First-principles data

the Zn(10-10)/single-layer WS2 junction was studied in r2SCAN+rVV10, where its sheet-induced vacuum level shift equals 0.125 eV.
the Zn(10-10)/single-layer arsenene junction was studied in r2SCAN+rVV10, where its sheet-induced vacuum level shift equals -0.0409 eV.
the Cd(10-10)/single-layer PdSe2 junction was studied in r2SCAN+rVV10, where its sheet-induced vacuum level shift equals 0.420 eV.